Simulation summary

| compound | system | functional | remark | result |
|---|---|---|---|---|
| 2×1-reconstructed Si(001) with all other surface sites terminated by Cl | reaction NH3(g) → NH2* + H* (dissociative adsorption) at the two atoms of one dimer (bare Si and bare Si), in-plane supercell area of 2.36 nm² | HSE06-D3(BJ)//r2SCAN+rVV10 with a CCSD(T) cluster correction | r2SCAN+rVV10 missed its lab check on barriers | reaction barrier with respect to the adsorbed initial state 1.25 eV; relative energy of the TS (separated reactants = 0) -0.69 eV; activation barrier for the reverse reaction 1.91 eV |
| Si(001)-(2×1):H | reaction SiHCl3(g) + H* → SiHCl2* + HCl(g) (exchange with a surface group; the two bonds swap partners) at a surface Ge atom next to Si, A = 2.36 nm² per surface cell | HSE06-D3(BJ)//r2SCAN+rVV10 | not checked against measurements | energy barrier measured from the adsorbed state 1.75 eV; saddle-point energy relative to the separated reactants 1.34 eV; activation energy of the reverse reaction starting from the adsorbed products 1.31 eV; ΔE‡_overall, largest rise from any state to a subsequent one, desorption step included 1.75 eV |
| hydroxylated (101) surface of α-cristobalite SiO2 with 4.9 single silanol groups nm⁻² | etch step (*NH)2(*O)SiF + H(g) → (*NH)(*O)SiHF + *NH• (H• breaking the Si-N back bond, from the Si side; NH in place of two of the site's O neighbours), surface area of 1.63 nm² per cell | rev-vdW-DF2//r2SCAN+rVV10 | r2SCAN+rVV10 missed its lab check on barriers; semilocal DFT tends to lower or remove radicals' barriers | energy barrier from the adsorbed state 1.18 eV; transition-state energy vs. reactants at infinite separation 1.10 eV; highest overall barrier between any state and a later state on the energy profile 1.18 eV |
| β-Si3N4(0001) with surface group densities of 6.0 nm⁻² (OH) and 6.0 nm⁻² (NH) | reaction C4H12NOSi* + H* → C4H13NOSi at a full inhibitor layer of bis(dimethylamino)dimethylsilane (bound by SiMe2(NMe2)2 + H* → SiC4H12N* + C2H7N; 2.0 per nm²), A = 1.50 nm² per cell | rev-vdW-DF2//r2SCAN+rVV10 | r2SCAN+rVV10 missed its lab check on layers' densities and losses; the products lie above the transition state; the slab has a lower form | energy barrier 2.47 eV |
| non-crystalline HfO2 with 6.7 F atoms per square nanometre | ligand transfer F* + SiBr4 → Br* + SiFBr3, which hands Br to a top Hf atom (originally bonded to 5 F and 1 O), surface area of 1.19 nm² per cell | r2SCAN+rVV10 | this method missed its lab check on barriers; a higher saddle may lie on the way; one patch of a glass that a learned potential made; the barrier may be largely the molecule's release from another site; the surface is metastable, as it has a lower form | energy barrier from the adsorbed state 0.84 eV; transition-state energy vs. reactants at infinite separation 0.05 eV; Ea,rev (from the adsorbed products) 0.94 eV; max_(i<j) (Ej − Ei) along the reaction path, including desorption 0.84 eV |
| bare Mo(110) | reaction FC6H4NH2 → C6H5FN* + H* (by C-H scission), 1.12 nm² cell | rev-vdW-DF2//r2SCAN+rVV10 | r2SCAN+rVV10 missed its lab check on barriers | reaction barrier from the adsorbed state 0.86 eV; ETS − E(separated reactants) -2.12 eV |
| H-covered GaN(0001), strained by −3.0% in its plane | reaction H* + H* → H2(g) (recombinative desorption) at two neighbouring top atoms (Ga-H and Ga-H), θ_H = 0.75 ML, cell area 0.99 nm² | ωB97M-V//r2SCAN+rVV10 | r2SCAN+rVV10 missed its lab check on barriers | energy barrier 2.94 eV; activation energy of the reverse reaction starting from the adsorbed products 0.47 eV |